Calculated properties

At the r2SCAN level, La1 Ni1 Pd1 Sn2 in P4/nmm, tetragonal shows a ρ of 8.31 g/cm3.
According to r2SCAN, Al3 La2 Zn5 in P-4m2, tetragonal has a shear modulus of elasticity of 44.0 GPa, a Young's modulus E of 111 GPa, a transverse contraction ratio of 0.26, a ρ of 5.72 g/cm3, an incompressibility K of 76.0 GPa and a universal anisotropy index A^U of 0.40.